Calculated properties

According to r2SCAN+rVV10, MoF₆/(2×2)-O/Ru(0001) with a quarter monolayer of hcp-site O (associative (non-dissociative) adsorption at 0.99 nm⁻²) (remark: partly dissociated, with a bond stretched by over 18%) has a closest bonding distance of adsorbate F to surface Ru of 2.10 Å, a closest bonding distance of adsorbate Mo to surface O of 2.12 Å and a largest Mo-F bond length change, adsorbed minus free molecule of 0.347 Å.